| crystal | space group | functional | transverse speed of sound in a polycrystal [km/s] | elastic Debye temperature [K] |
|---|---|---|---|---|
| ordered LiGaSe₀.₅S₁.₅ | C2 | PET-MAD-S 1.6+D3(BJ) (machine-learned potential) | 2.604 | 316.8 |
| Hf₈Co₄SnSb₃ | Cm | PET-OMat-S (machine-learned potential) | 2.138 | 264.1 |
| Hf₃Ni₄Ge₂Si₂ | Immm | PBEsol | 3.258 | 446.1 |
| ordered AgInS₀.₅TeSe₀.₅ | C2 | PBEsol | 1.555 | 169.7 |
| Ti₁₂Al₃CdP₂ | P6̄ | PET-OMat-S (machine-learned potential) | 3.351 | 436.8 |
| LaPt₂Au₂ | Immm | HSE06 | 1.200 | 148.2 |
| Pd₁₀ZnCuBi₂ | I4/mmm | PET-OMat-S (machine-learned potential) | 1.885 | 243.6 |
| ordered Rb₂Se₀.₂₅S₀.₂₅Te₀.₅ | P2/m | PBEsol | 1.375 | 129.2 |
| CuNi3V4O14 | P1 | MACE-MPA-0 (machine-learned potential) | 2.615 | 362.9 |
| TaTi₃Cu₃ | P6mm | r²SCAN | 2.670 | 364.1 |
| Nb₈BC₃ | C2/m | MACE-MPA-0 (machine-learned potential) | 3.166 | 438.1 |
| Ba₆Mg₆As₅PH₆ | P31m | PET-MAD-S 1.6 (machine-learned potential) | 2.477 | 289.5 |
| Fe₃Pt₂Ni | P4/mmm | PBEsol | 2.859 | 407.9 |
| Ta₃Ti₃WCo₅ | Imm2 | MACE-MPA-0 (machine-learned potential) | 1.867 | 259.2 |
| Cd₂Zn₄S₂Te₃Se | Cm | Stillinger-Weber (force field) | 2.404 | 269.0 |
| Ti₂CoGa₃ | P6₃/mmc | PBEsol | 3.673 | 502.0 |
| Ni₉AgAu₂C₃ | P3̄m1 | SevenNet-0 (machine-learned potential) | 1.676 | 252.1 |
| Rb₂Li₄Ac₂Bi₃Sb | Cm | r²SCAN | 1.811 | 184.5 |
| Al3B2P4As | Cm | PBEsol | 4.657 | 599.9 |
| ordered Cs₀.₇₅Rb₀.₂₅AuO | Imm2 | PBEsol | 1.195 | 135.5 |
| Co₂NiPt₂ | Amm2 | PET-OMat-S (machine-learned potential) | 2.494 | 352.5 |
| ordered Y₂Sn₀.₅Si₀.₅S | I4̄m2 | HISS | 3.282 | 371.8 |
| ordered NbCu₂Al₀.₇₅Ga₀.₂₅ | I4/mmm | PET-OMAD-S (machine-learned potential) | 2.569 | 359.3 |
| ordered RhAl₂.₂₅In₀.₇₅ | P1 | PET-OMat-S (machine-learned potential) | 2.424 | 313.5 |
| Y₅MoWS₁₂ | C2 | PET-OMat-S (machine-learned potential) | 2.493 | 293.8 |
| Ba4Sr3MgSi4 | Pm | PBEsol | 2.055 | 213.1 |
| Al₆Sb₅As | P6̄2m | MACE-MPA-0 (machine-learned potential) | 1.861 | 220.2 |
| ordered Au₄AgIn₀.₅Ga₀.₅ | C2/m | PET-MAD-S 1.6 (machine-learned potential) | 0.936 | 121.5 |
| Nb₄RuRhAl₆ | P3̄m1 | PBEsol | 3.842 | 513.1 |
| Ti3RePd10Cu2 | Pmmm | SevenNet-l3i5 (machine-learned potential) | 2.206 | 300.8 |
| LuScMn2Ru2Si4 | C222 | PET-OMat-S (machine-learned potential) | 3.161 | 420.1 |
| Nb2Zr2B3 | C2/m | PBEsol | 3.958 | 535.6 |